First-principles data

alpha-aluminum(III) oxide (R$\bar{3}$c), $\mathrm{Mg_{Al}}$–$\mathrm{V_{O}}$ center, charge 0, spin 1/2, about C1 symmetry, nucleus: Al with 5 O at 1.84 to 1.96 Å, with the most spin
functional: r2SCAN on HSE06 geometries
²⁷Al nuclear quadrupole coupling constant (NQCC): 5.22 MHz
atomic spin population (Voronoi partitioning): 0.252 electrons

w-aluminium nitride, point defect $\mathrm{P_{N}}$, charge +1, spin 1/2, about C3v symmetry, nucleus: Al with 3 N at 1.85 to 1.88 Å and 1 P at 2.22 Å, 2.22 Å from the atom with the most spin, mean of 3 alike
functional: DFT-HSE06
²⁷Al nuclear quadrupole coupling constant (NQCC): 6.34 MHz
quadrupole asymmetry parameter: 0.64
atomic spin population (Voronoi partitioning): 0.009 electrons
PAW-sphere s spin population of the atom: -0.001 electrons
integrated d spin density inside the atomic PAW sphere: 0.003 electrons